LDA gives AlGaIn2Sb4 in Pmm2 (-1% uniaxial strain along [010]) a longest distance from Sb to its first shell of neighbours of 2.776 Å and a mean transverse strain of 0.273 %. WC gives Zn3S2Se in P3m1 (P3m1 order with 33% unlike pairs) a volume of 20.7 Å³ per atom. PBE predicts that Li2AlBZrO6 in R3m (remark: without LO-TO splitting) has a highest zone-center phonon of 1117 cm⁻¹. RPBE gives a sheet of Ba3ICl5 (on the lattice of Pb3ICl5) an electron effective mass of 0.78 electron masses. PET-OMat-S (machine-learned potential) predicts that Ru4SiGe3 in R3 has a volume of 14.3 Å³ per atom. revPBE predicts that Nb2CN in P4/nmm (remark: doubtful) has a density of states within about 0.4 eV of the Fermi level of 0.459 states/eV per atom. PBE gives Mo7N8W in P2/m (+2% uniaxial strain along [100]) a longest distance from N to its first shell of neighbours of 2.233 Å and a mean transverse strain of -0.455 %. HSE03 gives a nanosheet of BiTe3V (on the lattice of BiSbTe3) a computed band gap of 0.61 eV. LDA predicts that C3Si2 in R3m (at 1.5 GPa) (remark: doubtful: the cell's symmetry or starting geometry may have kept it from a lower structure) has a density of states within about 0.2 eV of the Fermi level of 0.187 states/eV per atom. r2SCAN gives Al2As2GaSb in P3m1 a lattice constant a of 4.130 Å, a lattice constant c of 10.15 Å, a density of 4.379 g/cm³ and a mean distance to the nearest neighbour of 2.490 Å. rigid-ion Morse (force field) predicts that MgO4Zn3 in P3m1 (-2.25% biaxial strain in the (10-10) plane) has an energy relative to the unstrained cell of 5.176 meV/atom and a mean in-plane stress, positive in tension of -3.062 GPa. PBE gives B1 gadolinium nitride (+1% biaxial strain in the (110) plane) a density of 9.051 g/cm³, a mean distance to the nearest neighbour of 2.498 Å, a shortest distance from Gd to its first shell of neighbours of 2.498 Å, a longest distance from Gd to its first shell of neighbours of 2.517 Å and a strain normal to the (110) plane of -0.520 %. In the lab, unstrained GdN (NaCl type, Fm-3m) shows a density of 9.1 g/cm³.